interstitial H near the interface of SiO2 on Si(001) under 1.5% biaxial compression, 5.7 Å into the amorphous SiO2 from interface 1, bonded to 1 O at charge +1, bonded to 1 Si at charge -1; HISS (remark: one site in one model; one charge is only metastable; the same calculation in HSE06 missed its lab check); Et − Ev (+1/0), Si: 1.67 eV